With GGA-PBEsol, we obtain for tetragonal scheelite BiO₄V [I4₁/a] a directional harmonic mean hole mass ⟨1/m_h*⟩⁻¹ of 1.152 m₀.